{"compound": "CaIrIn4", "space_group": "Pmma, orthorhombic", "system": "r2SCAN-optimized geometry with lattice parameters b < c < a", "method": "r2SCAN with spin–orbit coupling", "ballistic-limit conductance per cross-sectional area, current crossing the (001) plane [×10¹⁵ S/m²]": 0.201, "ballistic-limit conductance per cross-sectional area, current crossing the (100) plane [×10¹⁵ S/m²]": 0.177, "ballistic-limit conductance per cross-sectional area, current crossing the (010) plane [×10¹⁵ S/m²]": 0.304, "ballistic-limit conductance per cross-sectional area, current crossing the (110) plane [×10¹⁵ S/m²]": 0.286, "ballistic-limit conductance per cross-sectional area, current crossing the (101) plane [×10¹⁵ S/m²]": 0.198, "ballistic-limit conductance per cross-sectional area, current crossing the (011) plane [×10¹⁵ S/m²]": 0.287}
{"compound": "the Si-terminated fluorite CoSi2(111) / 8.2 C atoms per nm² / Si-terminated fluorite CoSi2(111) junction", "system": "listed from the bottom up, close-packed rows parallel, the two leads aligned", "method": "GGA-PBEsol", "remark": "the same calculation in r2SCAN missed its lab check; an idealized interface", "minimum work of separation [J/m²]": 2.90}